DFT results

PbCdSeTe in P3m1, No. 156 by GGA-PBEsol → m_h* (harmonic average over directions) 0.378 m_0
CuGaTi2O6 in R3, -0.8% uniaxial strain along [1-100] by GGA-PBE (remark: doubtful) → m_h* (harmonic average over directions) 5.046 m_0
SrSe in Fm-3m, No. 225, applied [001]–[110] shear of +1.2% by r²SCAN → m_h* (harmonic average over directions) 0.471 m_0, E_strain 0.379 meV/atom, shear stress component 0.278 GPa
ZnCdMg₂O₄ in Pm, No. 6, under biaxial strain of +1.6% in the (001) plane by revPBE+D3(BJ) → m_h* (harmonic average over directions) 0.873 m_0
NaCsH₂ in R-3m, No. 166 by GGA-PBE (remark: doubtful) → m_h* (harmonic average over directions) 0.801 m_0
ScBN₂ in P3m1, No. 156 by r²SCAN → m_h* (harmonic average over directions) 1.024 m_0
GeC₃O₈ in C2, No. 5, under biaxial strain of +1.5% in the (001) plane by optB88-vdW → m_h* (harmonic average over directions) 2.044 m_0
TiHfPb₂O₆ in P4mm, No. 99, under biaxial strain of +0.8% in the (001) plane by GGA-PBE → m_h* (harmonic average over directions) 0.565 m_0, E_strain 0.798 meV/atom, mean biaxial stress (tension positive) 1.217 GPa